Computed values

- rhombohedral BiO6SbSr2 in R-3, no. 148: r2SCAN (remark: doubtful: the cell and its end members may not have kept one structure) enthalpy of mixing ΔH_mix from the R-3 end members SrBiO3 and SrSbO3 -144.8 meV/atom